Calculated properties

Formula; Space group; System; Method; Result
Sc5GaN6; No. 10; -; MACE-MPA-0 (machine-learned potential); lowest ω_opt(Γ) (< 0 if imaginary) 77.61 cm⁻¹
InGa2P2Sb; No. 44; -; PET-OMAD-S (machine-learned potential); lowest ω_opt(Γ) (< 0 if imaginary) 51.22 cm⁻¹
LuNi2Si2; No. 139; under uniaxial strain of +2% in the [100] direction, other dimensions fixed; PET-OMat-S (machine-learned potential); lowest ω_opt(Γ) (< 0 if imaginary) 127.6 cm⁻¹
Bi2OS2; P4/nmm; -3% biaxial strain in the (110) plane; r²SCAN+D3(BJ); lowest ω_opt(Γ) (< 0 if imaginary) 25.64 cm⁻¹
AuIn2SnBi; No. 156; -; LDA; lowest ω_opt(Γ) (< 0 if imaginary) 53.51 cm⁻¹
Sr4NiPtCu2P4; Imm2; -; MACE-MPA-0 (machine-learned potential); lowest ω_opt(Γ) (< 0 if imaginary) 67.71 cm⁻¹
Al5As3O3; No. 25; -; HSE06; lowest ω_opt(Γ) (< 0 if imaginary) 72.16 cm⁻¹
NbVRuC; P-6m2; -; PET-OMAD-S (machine-learned potential); lowest ω_opt(Γ) (< 0 if imaginary) 47.64 cm⁻¹
T′-lanthanum cuprate; -; -2.25% (100) biaxial strain, out-of-plane dimension fixed; r2SCAN; lowest ω_opt(Γ) (< 0 if imaginary) 133.5 cm⁻¹
Hf2WNi; No. 123; constrained to the Ti2WNi lattice; SevenNet-l3i5 (machine-learned potential); lowest ω_opt(Γ) (< 0 if imaginary) 98.96 cm⁻¹
Ni2AuAg; No. 225; -; BEEF-vdW; lowest ω_opt(Γ) (< 0 if imaginary) 122.8 cm⁻¹
Ca3MgO; No. 221; -; BLYP; lowest ω_opt(Γ) (< 0 if imaginary) 143.9 cm⁻¹
CdZnSSe; No. 187; -; rev-vdW-DF2; lowest ω_opt(Γ) (< 0 if imaginary) 33.23 cm⁻¹
MgBeAsH; No. 156; -; HSE12; lowest ω_opt(Γ) (< 0 if imaginary) 117.3 cm⁻¹
aluminum antimonide; No. 136; -; HSE06; lowest ω_opt(Γ) (< 0 if imaginary) 20.58 cm⁻¹
α-rhombohedral boron; -; -; r2SCAN; lowest ω_opt(Γ) (< 0 if imaginary) 487.1 cm⁻¹
SrFeCoSi2; No. 119; (001) plane strained biaxially by +1.5%; PET-OMat-S (machine-learned potential); lowest ω_opt(Γ) (< 0 if imaginary) 142.9 cm⁻¹
CdI2-type nickel dioxide; -; strained +3% in shear between [11-20] and [0001]; r²SCAN+D3(BJ); lowest ω_opt(Γ) (< 0 if imaginary) 531.7 cm⁻¹
NaH2SI; No. 51; -; PBEsol; "lowest ω_opt(Γ) (< 0 if imaginary) 41.42 cm⁻¹; average ε∞ 3.245; n_avg (long-wavelength limit, mean over directions) 1.802"
Al2BAs3; No. 119; (001) plane strained biaxially by -0.75%; r2SCAN; "lowest ω_opt(Γ) (< 0 if imaginary) 93.28 cm⁻¹; orientation-averaged phonon thermal conductivity at room temperature 49.47 W/(m·K); κL perpendicular to c at room temperature 55.66 W/(m·K); directionally averaged lattice thermal conductivity at room temperature without isotope scattering 49.85 W/(m·K)"
LiCuSc2Se4; No. 121; -; HSE06; lowest ω_opt(Γ) (< 0 if imaginary) 60.24 cm⁻¹
Hf2SnSe6; No. 164; -; rVV10; lowest ω_opt(Γ) (< 0 if imaginary) 17.53 cm⁻¹
GaAl3N3P; No. 8; -; HSE06; lowest ω_opt(Γ) (< 0 if imaginary) 146.5 cm⁻¹
Mg4HfSnO8; No. 216; -; PET-OMat-S (machine-learned potential); "lowest ω_opt(Γ) (< 0 if imaginary) 128.6 cm⁻¹; orientation-averaged phonon thermal conductivity at room temperature 13.38 W/(m·K); directionally averaged lattice thermal conductivity at room temperature without isotope scattering 13.61 W/(m·K)"